DFT results

At the RPBE on rescaled rev-vdW-DF2 geometries level, outward H diffusion at the mixed Si/Ti-terminated (131) surface of C54-TiSi2 (axes a < b < c, the most weakly bound atom of an adsorbed layer of 9.5 H atoms/nm² (7 per cell), with the others left on the surface, from its most stable site up to 2.15 Å deep to that on the surface) (remark: not checked against measurements) shows a ZPE-uncorrected overall barrier of 0.19 eV.

At the RPBE//r2SCAN+rVV10 level, the reaction O-Al(NMe2)2* + NH3 → O-Al(NH2)(NMe2)* + HNMe2 (co-reactant's ligand exchange; following O-H* + Al(NMe2)3 → O-Al(NMe2)2* + HNMe2; the grafted Al is bonded to one O and one OH of the surface) on SiO2(101) (α-cristobalite, 4.9 single silanols/nm²) (simulation box cross-sectional area: 1.63 nm2) (remark: r2SCAN+rVV10 missed its lab check on barriers; a higher saddle may lie on the way; the path ends above the lowest product, and the step's own rise may be far lower; the saddle covers only a later part of the step) shows an overall Ea (max. rise from any state to a later state, incl. desorption) of 1.22 eV.